Calculated properties

1. Co2F5 (P-1): r2SCAN+U distance between the nearest cobalt and fluorine atoms 1.84 Å
2. Hf3MnCo2 (No. 123): r²SCAN density of states at the Fermi level 0.50 per eV per atom
3. okayamalite (Ca2SiB2O7): r²SCAN ab-plane effective electron mass 0.54 mₑ, electron effective mass along the c axis 0.84 mₑ
4. Ca2IrIn8 (No. 123): r²SCAN density of states at the Fermi level with spin-orbit coupling 0.37 per eV per atom